1. MFM capacitor at V = 0 (film: Pca21 HfO2 (111), both electrodes: Ru (0001)), 6 cation planes thick, hcp Ru strained to fit the film, abrupt single-domain model, polarization counted from cubic fluorite, with 1/2 H added for each outermost cation at its top interface, polarized away from the top interface, at the interface that the polarization points away from: r²SCAN+rVV10 (remark: not checked against measurements) areal density of contacts from the film's H to the electrode's Ru 4.5 per nm², shortest length of contacts from the film's H to the electrode's Ru 1.62 Å, mean length of contacts from the film's H to the electrode's Ru 1.63 Å, areal density of contacts from the film's O to the electrode's Ru 8.9 per nm², shortest length of contacts from the film's O to the electrode's Ru 2.00 Å, mean length of contacts from the film's O to the electrode's Ru 2.21 Å